| compound | system | theory | remark | layer-8-to-layer-4 segregation energy, negative if favored [eV] |
|---|---|---|---|---|
| H-covered Ge(111) | neutral Te atom on Ge's site, 1.25 nm² cell | HSE06-D3(BJ)//r2SCAN+rVV10 | r2SCAN+rVV10 missed its lab check; its electronic state is in doubt | 0.04 |